the second intermediate in the aqueous cleavage of the B-N bond of B(NH2)(OH)-NHB(NH2)2 (a cluster model of boron nitride) by HF with H3O⁺ (3 further explicit waters, etchant at 1 mol/L, its parts already together, associative path; at this point: adduct) was studied in ωB97M-V/SMD//B3LYP-D4, where its B-N Wiberg bond order (bond to the leaving group) equals 0.65, its intrinsic atomic orbital charge on the central B equals 0.94 e, its intrinsic atomic orbital charge on the leaving N equals -0.73 e and its B-F Wiberg bond order (new bond) equals 0.75.